First-principles data

| Formula | Case | Method | Remark | Result |
|---|---|---|---|---|
| amorphous Ga-Zn-O with Ga:Zn = 2:1 | O atom (bonded to 3 Ga; 2.71 Å from the defect) at an O vacancy (charge 0; the missing O was bonded to 2 Ga and 1 Zn; nearest metals Ga at 1.4 Å, Ga at 1.7 Å, Zn at 2.3 Å, Ga at 3.1 Å and Ga at 3.1 Å) | HSE06 on r2SCAN geometries | such values missed their lab check; a learned potential made the glass | ¹⁷O quadrupole coupling constant (C_Q) 4.91 MHz |
| a-Ga2O3 | O atom (bonded to 3 Ga at 1.86 to 1.94 Å) (the lower in coupling of 2 such), quenched structure 6, no defects | r2SCAN | such values missed their lab check; a learned potential made the glass | ¹⁷O quadrupole coupling constant (C_Q) 5.38 MHz; η (EFG) 0.44 |
| low-density a-InGaZnO4 model with ρ = 5.53 g·cm⁻³ | O atom (bonded to 2 In, 1 Ga and 1 Zn; 3.47 Å from the defect) at an O vacancy with one H 2.7 Å away (charge -1; as H on metal; the missing O was bonded to 2 In and 1 Zn; the metals nearest to the vacant site are Zn at 1.7 Å, In at 1.7 Å, In at 2.3 Å, Zn at 3.2 Å and In at 3.3 Å) | LAK on r2SCAN geometries | such values missed their lab check; a learned potential made the glass; metals trap two of the electrons, and in HSE06 such forms are almost never as stable as charge +1 | ¹⁷O quadrupole coupling constant (C_Q) -2.98 MHz |
| amorphous oxide with a metal composition of In:Ga:Zn = 1:4:1 | O atom (bonded to 3 Ga; 2.89 Å from the defect) at interstitial H (charge -1; as a hydroxyl; nearest metals Zn at 2.4 Å, Ga at 2.4 Å, Ga at 2.4 Å, Ga at 2.5 Å and Ga at 2.7 Å) | r2SCAN | such values missed their lab check; a learned potential made the glass; metals trap two of the electrons, and in HSE06 such forms are almost never as stable as charge +1; includes a lasting rearrangement of the glass | ¹⁷O quadrupole coupling constant (C_Q) 5.40 MHz; η (EFG) 0.76 |